{"formula": "Sb3Se2", "sg": "C2/m", "case": "temperature: 300", "xc": "r2SCAN+rVV10", "κ_lat along the highest-conductivity axis (T = 300 K, r2SCAN+rVV10) [W/(m K)]": 2.3, "mean κ_lat at 300 K with no phonon–isotope scattering (r2SCAN phonon BTE) [W/(m K)]": 1.13, "relative weight of four-phonon processes in the scattering of heat-conducting phonons at 300 K (r2SCAN Boltzmann transport) [%]": 16.4, "phonon MFP at 50% of cumulative κ_L at 300 K from the Boltzmann transport equation with r2SCAN [nm]": 12.3, "a-axis lattice thermal conductivity at 300 K (r2SCAN, phonon BTE) [W/(m K)]": 0.50, "b-axis κ_l at T = 300 K obtained by solving the BTE with the r²SCAN functional [W/(m K)]": 2.25}
{"formula": "TaNbSiTe4", "sg": "P2_1/c, no. 14", "case": "temperature: 300", "xc": "r2SCAN+rVV10", "remark": "without scattering by electrons", "κ_lat along the highest-conductivity axis (T = 300 K, r2SCAN+rVV10) [W/(m K)]": 16.3, "mean κ_lat at 300 K with no phonon–isotope scattering (r2SCAN phonon BTE) [W/(m K)]": 11.08, "a-axis lattice thermal conductivity at 300 K (r2SCAN, phonon BTE) [W/(m K)]": 2.30, "b-axis κ_l at T = 300 K obtained by solving the BTE with the r²SCAN functional [W/(m K)]": 14.59, "c-axis κ_lat at 300 K from first-principles Boltzmann transport (r²SCAN) [W/(m K)]": 16.33}
{"formula": "TaOBr2", "sg": "Pmmn", "case": "temperature: 300", "xc": "r2SCAN+rVV10", "κ_lat along the highest-conductivity axis (T = 300 K, r2SCAN+rVV10) [W/(m K)]": 12.8, "mean κ_lat at 300 K with no phonon–isotope scattering (r2SCAN phonon BTE) [W/(m K)]": 8.24, "relative weight of four-phonon processes in the scattering of heat-conducting phonons at 300 K (r2SCAN Boltzmann transport) [%]": 12.0, "phonon MFP at 50% of cumulative κ_L at 300 K from the Boltzmann transport equation with r2SCAN [nm]": 23.6, "a-axis lattice thermal conductivity at 300 K (r2SCAN, phonon BTE) [W/(m K)]": 0.63, "b-axis κ_l at T = 300 K obtained by solving the BTE with the r²SCAN functional [W/(m K)]": 12.83}
{"formula": "InZrS3", "sg": "P-3m1, no. 164", "case": "temperature: 300", "xc": "r2SCAN+rVV10", "κ_lat along the highest-conductivity axis (T = 300 K, r2SCAN+rVV10) [W/(m K)]": 10.9, "mean κ_lat at 300 K with no phonon–isotope scattering (r2SCAN phonon BTE) [W/(m K)]": 7.66, "relative weight of four-phonon processes in the scattering of heat-conducting phonons at 300 K (r2SCAN Boltzmann transport) [%]": 8.8, "phonon MFP at 50% of cumulative κ_L at 300 K from the Boltzmann transport equation with r2SCAN [nm]": 44.4, "a-axis lattice thermal conductivity at 300 K (r2SCAN, phonon BTE) [W/(m K)]": 10.93, "b-axis κ_l at T = 300 K obtained by solving the BTE with the r²SCAN functional [W/(m K)]": 10.93}
{"formula": "ScSeBr", "sg": "Pmmn, no. 59", "case": "temperature: 300", "xc": "r2SCAN+rVV10", "κ_lat along the highest-conductivity axis (T = 300 K, r2SCAN+rVV10) [W/(m K)]": 8.3, "mean κ_lat at 300 K with no phonon–isotope scattering (r2SCAN phonon BTE) [W/(m K)]": 5.00, "relative weight of four-phonon processes in the scattering of heat-conducting phonons at 300 K (r2SCAN Boltzmann transport) [%]": 11.2, "phonon MFP at 50% of cumulative κ_L at 300 K from the Boltzmann transport equation with r2SCAN [nm]": 18.5, "a-axis lattice thermal conductivity at 300 K (r2SCAN, phonon BTE) [W/(m K)]": 8.32, "b-axis κ_l at T = 300 K obtained by solving the BTE with the r²SCAN functional [W/(m K)]": 5.78}
{"formula": "Sb4Te2Se", "sg": "R-3m, no. 166", "case": "temperature: 300", "xc": "r2SCAN+rVV10", "remark": "without scattering by electrons; metallic, and in good metals electrons carry most of the heat; the lattice part leaves out scattering by electrons, so may be too high", "κ_lat along the highest-conductivity axis (T = 300 K, r2SCAN+rVV10) [W/(m K)]": 2.2, "mean κ_lat at 300 K with no phonon–isotope scattering (r2SCAN phonon BTE) [W/(m K)]": 1.64, "a-axis lattice thermal conductivity at 300 K (r2SCAN, phonon BTE) [W/(m K)]": 2.24, "b-axis κ_l at T = 300 K obtained by solving the BTE with the r²SCAN functional [W/(m K)]": 2.24, "c-axis κ_lat at 300 K from first-principles Boltzmann transport (r²SCAN) [W/(m K)]": 0.40}
{"formula": "ErOI", "sg": "P4/nmm, no. 129", "case": "temperature: 300", "xc": "r2SCAN+rVV10", "κ_lat along the highest-conductivity axis (T = 300 K, r2SCAN+rVV10) [W/(m K)]": 9.1, "mean κ_lat at 300 K with no phonon–isotope scattering (r2SCAN phonon BTE) [W/(m K)]": 6.28, "relative weight of four-phonon processes in the scattering of heat-conducting phonons at 300 K (r2SCAN Boltzmann transport) [%]": 11.0, "phonon MFP at 50% of cumulative κ_L at 300 K from the Boltzmann transport equation with r2SCAN [nm]": 15.4, "a-axis lattice thermal conductivity at 300 K (r2SCAN, phonon BTE) [W/(m K)]": 9.06, "b-axis κ_l at T = 300 K obtained by solving the BTE with the r²SCAN functional [W/(m K)]": 9.06}